First-principles data

Bis(cyclopentadienyl)dimethylhafnium adsorbed on a full inhibitor layer of trimethoxy(propyl)silane (bound by Si(nPr)(OMe)3 + H* → SiC5H13O2* + CH4O; 2.8 per nm²), less one molecule per cell, on amorphous SiO2 film surface with an areal OH density of 4.1/nm² (1.45 nm² supercell) was studied in r2SCAN+rVV10 (remark: one patch of a glass that a learned potential made; the slab has a lower form), where its shortest distance from the molecule's H to an inhibitor's O equals 2.39 Å, its height of the precursor Hf atom above the topmost heavy atom of the undisturbed layer equals 0.9 Å and its Bader charge of the adsorbate equals 0.01 e.
Bis(ethylbenzene)molybdenum adsorbed on a full inhibitor layer of acetic acid (bound by AcOH + OH* → C2H3O2* + H2O; 5.4 per nm²), less one molecule per cell, on amorphous Al2O3 with 7.2 OH per nm² (1.11 nm² cell) was studied in r2SCAN+rVV10 (remark: one patch of a glass that a learned potential made; the reference layer relaxed to a lower form; the slab has a lower form), where its shortest distance from the molecule's H to an inhibitor's O equals 2.25 Å, its height of the precursor Mo atom above the topmost heavy atom of the undisturbed layer equals 1.5 Å and its Bader charge of the adsorbate equals 0.02 e.
Bis(tert-butylimido)bis(dimethylamido)molybdenum adsorbed on a full inhibitor layer of acetylacetone (enol) (bound by Hacac + NH2* → C5H7O2* + NH3; 3.4 per nm²) on amorphous Si3N4 with surface densities of 4.3 NH2 and 4.3 NH per nm² (1.16 nm² supercell) was studied in r2SCAN+rVV10 (remark: crowded by its periodic images; one patch of a glass that a learned potential made; the slab has a lower form), where its shortest distance from the molecule's H to an inhibitor's O equals 2.44 Å, its height of the precursor Mo atom above the topmost heavy atom of the undisturbed layer equals 2.9 Å and its Bader charge of the adsorbate equals 0.01 e.